- 4H-SiC, Be_Si center, 4H polytype, charge 0, spin 1, on the hexagonal site of Si, about Cs symmetry, nucleus: C with 3 Si at 1.87 Å and 1 Be at 2.07 Å, with the most spin, mean of 2 alike: HSE06 isotropic ¹³C hyperfine coupling a 27.4 MHz, axial ¹³C hyperfine coupling b (A∥ = a + 2b) 19.9 MHz, net spin on the atom (in its Voronoi cell) 0.438 electrons, net s spin on the atom (in its PAW sphere) 0.015 electrons, net p spin on the atom (in its PAW sphere) 0.239 electrons
- cubic diamond (C), N_C–Si_C center, charge 0, spin 1/2, about Cs symmetry, nucleus: C with 3 C at 1.48 to 1.49 Å, with the most spin: PBEsol on HSE06 geometries isotropic ¹³C hyperfine coupling a 134 MHz, axial ¹³C hyperfine coupling b (A∥ = a + 2b) 60.5 MHz, net spin on the atom (in its Voronoi cell) 0.506 electrons